Calculated properties

## monoclinic SrSbO₂Cl (space group P2₁/m)
optB88-vdW results
remark: doubtful: it includes the strain energy of another functional's geometry
ΔE_f: -2.29 eV atom⁻¹

## orthorhombic AuAgTi₂ (space group Pmm2), superlattice with 3/3 periodicity
HISS results
remark: doubtful
atomic volume: 17.5 Å³/atom

## MoCoNi3 (space group Cm)
MACE-MPA-0 (machine-learned potential) results
atomic volume: 11.7 Å³/atom

## hexagonal GaPt₂Zr (space group P6₃/mmc)
HSE03 results
DOS within ~0.4 eV of E_F: 0.375 states/eV per atom

## MnSeTe, two-dimensional (2D) nanosheet, parallel-stacked bilayer, Se on top of Te
mTASK results
DOS within ~0.2 eV of E_F: 0.383 states/eV per atom
spin polarization ratio near the Fermi energy: 71.45 %
maximum site-projected spin moment: 3.950 μB

## orthorhombic FeMnWMoV₄ (space group Pmm2), superlattice with 1/1 periodicity
DFT-PBEsol results
ΔE_f: -0.15 eV atom⁻¹

## TaV5 (space group P-3m1)
DFT-PBEsol results
atomic volume: 13.9 Å³/atom

## VFe2Ni2 (space group C2/m)
PBEsol+DMFT results
remark: not the ground state
largest persistent d-electron local moment in the paramagnet: 0.973 μB
maximum equal-time d-shell moment: 2.038 μB
ratio of the quasiparticle effective mass to the band mass: 1.978